Computed values

HSE06 gives missing O atom near the interface of an Al₂O₃ film on GaN(0001) (depth 3.6 Å in a-Al₂O₃ from interface 1 with the Ga face (0001) of GaN, site with 3 Al neighbours) (remark: one site in one model; this method missed its lab check) an isotropic Al-27 hyperfine coupling constant of the atom with the largest spin density, charge state +1 of 650.2 MHz.
HSE06 predicts that an O vacancy near the interface of Al2O3 on cation-terminated In0.5Ga0.5As(001) (5.8 Å into the amorphous Al2O3 from interface 2, the lower cation-terminated (001) face of In0.5Ga0.5As against Al2O3, at a site bonded to 3 Al) (remark: one site in one model; this method missed its lab check) has an isotropic Al-27 hyperfine coupling constant of the atom with the largest spin density, charge state +1 of 443.5 MHz.
HSE06 predicts that missing O atom near the interface of an Al₂O₃ film on Al₀.₂₅Ga₀.₇₅N(0001) (depth 3.0 Å in a-Al₂O₃ from interface 1 with the Ga face (0001) of Al₀.₂₅Ga₀.₇₅N, site with 4 Al neighbours) (remark: one site in one model; this method missed its lab check) has an isotropic Al-27 hyperfine coupling constant of the atom with the largest spin density, charge state +1 of 181.2 MHz.
HSE06 gives a missing O atom near the interface of Al₂O₃ with 4H-SiC(0001) (depth 2.9 Å in a-Al₂O₃ from interface 1 with the Si face (0001) of 4H-SiC, site with 3 Al neighbours) (remark: one site in one model; this method missed its lab check) an isotropic Al-27 hyperfine coupling constant of the atom with the largest spin density, charge state +1 of 572.2 MHz.